Q: What does r2SCAN+rVV10 give for the PbCaSe2 (100) surface [#123]?
A: The E_surf is 0.62 J m⁻².

Task: estimate the r2SCAN+rVV10 result for half-Heusler PtScSb [#216].
Answer: volume 21.1 Å³/atom